r2SCAN run on Si segregated at the Σ3 (112)[11̄0] symmetric tilt grain boundary in fcc Rh, one solute atom per 0.71 nm² (remark: not checked against measurements) finished: free-surface segregation energy from a substitutional site in bulk Rh (negative if bound) (solute left where the cleavage finds it) = -0.75 eV